Calculated properties

We ran HSE on orthorhombic BeBa<sub>2</sub>Sb<sub>2</sub> (Ibam) and found that its computed electronic band gap is 0.90 eV. We ran r2SCAN+rVV10 on Li2VF6 (R-3) and found that its computed electronic band gap is 0.88 eV. When rhombohedral AlCdSbSe (R3m) is calculated with r²SCAN, the computed electronic band gap is 0.90 eV. We ran HSE on cubic Al<sub>6</sub>Ba<sub>4</sub>O<sub>13</sub> (I-43m) and found that its computed electronic band gap is 4.60 eV. We ran DD-r2SCANH with spin-orbit coupling on tetragonal Al<sub>3</sub>CuP<sub>2</sub>Se<sub>2</sub> (P-4m2) and found that its computed electronic band gap is 2.05 eV. When rhombohedral Al<sub>3</sub>Ba<sub>3</sub>As<sub>5</sub> (R-3c) is calculated with HSE, the computed electronic band gap is 1.95 eV. We ran GGA-PBEsol on monoclinic SnCdF<sub>4</sub> (C2/c) and found that its computed electronic band gap is 2.68 eV. When orthorhombic YLaO<sub>3</sub> is calculated with DD-r2SCANH with spin-orbit coupling, the computed electronic band gap is 7.32 eV.